Task: estimate the ωB97M-V/SMD//B3LYP-D4 with no outer waters result for aqueous [Sb(C6H4O7)(H2O)2]⁻ (roughly square pyramidal, singlet, ligand bound by 1 alcohol O and 2 carboxyl O; ligand, in any protonation state: citrate).
Answer: Wiberg bond order, Sb to the alcoholic O of the ligand 0.65, min. WBI, Sb–O(ligand carboxyl) 0.43, maximum bond order (Wiberg) between Sb and a coordinated carboxyl O 0.48, lowest Sb–OH2 Wiberg bond index 0.21 and highest WBI among the Sb–H2O bonds 0.25